DFT results

Formula & Space group & System & Functional & Remark & Result \\
\hline
TiGeO$_{4}$ & I4$_{1}$/a & - & r2SCAN+D3(BJ)-ATM & - & ε(0) 27.1 \\
Ba$_{2}$CuAuO$_{4}$ & C2/m & - & DFT-HSE06 & - & bulk modulus 80 GPa \\
NiAsS$_{4}$ & C2/m & - & MS-PBEl & doubtful: it includes the strain energy of another functional's geometry & formation energy per atom -0.01 eV atom⁻¹ \\
CdHg6Se5Te2 & R3m & - & N12 & without LO-TO splitting & highest phonon wavenumber at q = 0 (without LO–TO splitting) 181 cm^-1 \\
La2AgSi3 & P-6m2 & - & PET-OMat-S (machine-learned potential) & - & bulk modulus 76 GPa \\
Ga2Al3P2Bi3 & R3m & - & r2SCAN+SOC & doubtful: the gap is so narrow that the bands may be crossed or inverted & calculated smallest valence-to-conduction band gap at the same k-point 0.095 eV \\
WGeSi & P4/mmm & - & DFT-PBEsol & - & ρλ figure of merit for basal-plane transport 46.47 10⁻¹⁶ Ω m²; (ρλ)_c 28.57 10⁻¹⁶ Ω m²; polycrystalline Poisson's ratio ν (Hill average) 0.183; aggregate compressional wave velocity V$_{P}$ 6.268 km/s; transverse wave speed c$_{T}$ in a polycrystalline solid 3.905 km/s; θ$_{D}$ from the mean sound velocity 530.0 K \\
Zr$_{3}$PdPtNiAl$_{3}$ & P$\bar{6}$ & - & SCAN+rVV10 & doubtful: it includes the strain energy of another functional's geometry & formation energy per atom -1.00 eV atom⁻¹ \\
LiLa$_{2}$AuO$_{2}$Se$_{2}$ & P$\bar{4}$m2 & +0.8% biaxial strain in the (001) plane & DFT-PBEsol & - & calculated smallest valence-to-conduction band gap at the same k-point 1.203 eV \\
Y2LaInO & P4/mmm & on the lattice of Y2ScInO & DFT-PBEsol & - & (ρλ)_c 18.03 10⁻¹⁶ Ω m² \\
LaPdP & I41md & - & DFT-PBEsol & - & density of states within about 0.2 eV of the Fermi energy 0.452 states/eV per atom; Voigt–Reuss–Hill shear modulus 44.23 GPa; VRH Young's modulus 117.7 GPa; c$_{11}$ 174.9 GPa; c$_{12}$ 78.85 GPa; c$_{13}$ 84.62 GPa \\
YLuF$_{2}$Cl$_{4}$ & C2 & - & DFT-r2SCAN & - & formation energy per atom -3.20 eV atom⁻¹ \\